{"compound": "O-vacancy defect near the interface of an amorphous HfO₂ film on amorphous InGaZnO₄", "system": "2.4 Å deep in a-InGaZnO₄, measured from interface 1", "method": "r2SCAN meta-GGA", "remark": "one site in one model; shallow levels aren't counted; includes a wider rearrangement of the stack; a lower structure may be missing", "charge state stable throughout the band gap of amorphous InGaZnO₄ [e]": 2}
{"compound": "amorphous indium gallium zinc oxide with an atomic ratio of In:Ga:Zn = 2:1:2", "system": "Ga atom (neighbours O at 1.80, 1.83 and 1.84 Å; nearest metal Zn at 3.08 Å; 1.89 Å from the defect) at an O vacancy (charge +1; the missing O was bonded to 2 Ga and 1 Zn; nearest metals Ga at 1.6 Å, Ga at 1.9 Å, Zn at 2.1 Å, Zn at 3.0 Å and In at 3.2 Å)", "method": "LAK on r2SCAN geometries", "remark": "a learned potential made the glass; this form is never the stable one in HSE06", "s-orbital spin population in the atom's PAW sphere [electrons]": 0.015, "n_p↑ − n_p↓ within the atomic PAW sphere [electrons]": 0.037, "local d spin magnetization in the PAW sphere [electrons]": 0.012}
{"compound": "CH₃CHCH₃(a) → CH₃CCH₃(a) + H(a) on TiN(100)-N/Ti", "method": "rev-vdW-DF2", "remark": "not checked against measurements", "reaction energy relative to isolated adsorbed species, without coadsorbate interactions [eV]": 1.39}
{"compound": "the aqueous cleavage of the B-O bond of B(OH)2-OSi(OH)3 (a cluster model of borosilicate glass) by acetic acid", "system": "3 further explicit waters, etchant at 1 mol/L, associative path", "method": "LC-ωPBE-D3(BJ)/SMD//B3LYP-D4", "remark": "this method missed its lab check", "Gibbs free energy barrier at 25 °C (largest rise from the reactants or any preceding minimum) [kJ mol⁻¹]": 65.0, "common logarithm of the transition-state theory (TST) rate per bond per second in 1 molar etchant at 25 °C": 1.4}